Simulation summary

Calculations on ethanol adsorbed on clean Pt(111) (molecular adsorption, coverage 0.94 nm⁻²) with r2SCAN+rVV10 (remark: this method missed its lab check) yield an adsorption energy (negative if bound) of -0.83 eV. Calculations on the gas-phase ion-pair formation e⁻ + NbMe5 → NbMe4⁺ + CH3⁻ + e⁻ with ωB97M-V//ωB97X-D3(BJ) (remark: not checked against measurements) yield a thermochemical threshold energy at 0 K of 8.02 eV. With r2SCAN+rVV10, we obtain for the 180° domain wall on (100) in polar orthorhombic (Pca21) ZrO2 (with the tetragonal pattern kept and the polar layers shifted by half a cell, at -2% biaxial strain across the polar axis) (remark: not checked against measurements) a change in polarization across the wall (with oxygen staying in its cation tetrahedron) of 121.3 μC/cm² and an expansion across the wall of -10 pm. Calculations on a Hf atom (bonded to 4 F, and to Ru of the surface) of intact adsorbed HfF4 on adsorbate-free Ru(0001) (areal coverage of 0.99 per square nanometer) with RPBE ΔSCF on r2SCAN+rVV10 geometries (remark: its lab check passed, but had no case like this; its calibration, in a metal, may not carry over; less sure for a transition metal in a compound) yield a core-level Hf 4f7/2 binding energy (from the Fermi level, calibrated to one measured line) of 15.67 eV. Calculations on an I atom (bonded to Ti; one of 4 alike) of intact adsorbed TiI4 on α-cristobalite SiO2(101) with 4.9 single silanols per nm² (coverage 0.61 per nm²) with PBEsol ΔSCF on r2SCAN+rVV10 geometries (remark: not checked against measurements) yield a core-level I 3d5/2 binding-energy shift (relative to I bonded to Ti in gaseous titanium tetraiodide) of -1.04 eV. With r2SCAN+rVV10//rev-vdW-DF2, we obtain for the reaction RhH(PF3)2* → Rh(PF3)2* + H* on Al/Rh-terminated RhAl(110) (remark: the same calculation in rev-vdW-DF2 missed its lab check) an activation barrier from the adsorbed reactant of 0.05 eV. With HSE06 (partly with r2SCAN force constants) + T-matrix, we obtain for a substitutional vanadium atom in cubic diamond (C) (q = +1, V displaced from the lattice site after relaxation) (remark: not checked against measurements; from a small supercell, whose images affect the defect strongly) a resonant phonon-scattering frequency of 9.1 THz. Calculations on the reaction OH(surface) + 1/2 Br2(g) → Br(surface) + 1/2 O2(g) + 1/2 H2(g) on rearranged configuration of the OH-covered amorphous Al<sub>2</sub>O<sub>3</sub> surface after exchange of 3.6 OH groups per nm² for Br (simulation cell with a 1.11 nm² cross-section parallel to the surface) with HSE06//r2SCAN+rVV10 (remark: not checked against measurements; a rebuilt layer, which a real surface needn't reach; one patch of a glass that a learned potential made) yield a mean reaction energy (from zero up to this coverage) of 1.86 eV. Calculations on Lu-doped wurtzite AlN with Lu on 33.3% of cation sites ((0001) film, +2% biaxial strain, one Al<sub>32</sub>Lu<sub>16</sub>N<sub>48</sub> SQS) with HSE06 on r2SCAN+rVV10 geometries (remark: this method missed its lab check) yield a calculated band gap (counting any defect levels) of 4.07 eV. Calculations on a C DB with three Si nearest neighbours near the interface of SiO<sub>2</sub>/4H-SiC, polar faces (0.8 Å into the 4H-SiC from interface 2, the C face, (000-1), of 4H-SiC against SiO2, total charge 0, reaction: among the atoms of C• + HCl, a step that breaks Cl-H and forms Si-Cl and O-H) with HSE06 + transition-state theory with a kT/h prefactor (remark: one path at one site in one model; a more direct path may be much lower; not checked against measurements) yield a log10 of the zero-point-corrected forward rate per second (at 125 °C) of -6.7, a log10 of the zero-point-corrected forward rate per second (at 400 °C) of 1.5, a log10 of the zero-point-corrected reverse rate per second (at 125 °C) of 10.6 and a log10 of the zero-point-corrected reverse rate per second (at 400 °C) of 11.8. Calculations on RhCl(PF₃) adsorption on Si-terminated MnP-type RhSi(011), axes ordered b < a < c with rev-vdW-DF2 yield a shortest bond from adsorbate Rh to surface Si of 2.27 Å, a shortest bond from adsorbate Rh to surface Rh of 2.68 Å, a shortest bond from adsorbate Cl to surface Rh of 2.67 Å, a Rh-Cl bond length within the adsorbate of 2.37 Å, a Rh-P bond length within the adsorbate of 2.17 Å and a F-P bond length within the adsorbate of 1.58 Å. Calculations on Cl on O's site in a stack of amorphous Al2O3 between Mo(110) electrodes with 6.2 more O per nm² (1.5 Å from the electrode's outer plane at interface 1, at a site bonded to 1 Al + 3 Mo, 8.9×10¹³ per cm²) with r²SCAN (remark: one site in one model; includes a wider rearrangement of the stack; only its sign was checked against measurements) yield a shift of the electron barrier (positive if the effective work function rises) of -0.11 eV.